Q: What does rMGGAC give for CaLi2Br4 (space group C2/m) (remark: doubtful)?
A: The orientationally averaged effective hole mass (harmonic average) is 1.391 m_0.

Task: estimate the r2SCAN result for Pb2SnMgTeS3 (space group P-1).
Answer: orientationally averaged effective hole mass (harmonic average) 0.244 m_0

Task: estimate the r2SCAN result for NbTaCd2O7 (space group Cm) (remark: doubtful).
Answer: orientationally averaged effective hole mass (harmonic average) 1.764 m_0

Task: estimate the r2SCAN result for Cs2K2Zn4SbP3 (space group Cm).
Answer: orientationally averaged effective hole mass (harmonic average) 0.193 m_0 and ΔH_mix relative to CsKZn2Sb2 (P-3m1) and CsKZn2P2 (P-3m1) 28.20 meV/atom

Task: estimate the PBEsol result for NaLiCaMgBr6 (space group R3).
Answer: orientationally averaged effective hole mass (harmonic average) 0.918 m_0 and ΔH_mix relative to Li2CaMgBr6 (R3) and Na2CaMgBr6 (R3) 7.209 meV/atom

Task: estimate the r2SCAN+D3(BJ)-ATM result for Mo2Sn2S5Se3 (space group Cm) (remark: doubtful).
Answer: orientationally averaged effective hole mass (harmonic average) 1.066 m_0

Q: What does r2SCAN+rVV10 give for NaMg2AlSe4 (space group I-42m) (remark: doubtful)?
A: The orientationally averaged effective hole mass (harmonic average) is 1.648 m_0.

Q: What does vdW-DF2 give for Mg2GeO4 (space group Fddd)?
A: The orientationally averaged effective hole mass (harmonic average) is 1.558 m_0.